Calculated properties

reaction IrO(chd)* → Ir(chd)* + O* on Ir(111), chd: 1,3-cyclohexadiene
functional: RPBE//rev-vdW-DF2
remark: this method puts whole depositions too far uphill
reaction energy (each species adsorbed separately): -0.73 eV

elementary step CH3CCH* → CH2CCH* + H* at the Al/Ir-terminated (110) surface of IrAl
functional: r²SCAN+rVV10//rev-vdW-DF2
remark: not checked against measurements
reaction energy (each species adsorbed separately): -0.04 eV